With r2SCAN meta-GGA, we obtain for a random solid solution of V3Si0.25Ga0.75 (space group Pm-3n) a formation energy of -0.31 eV/atom.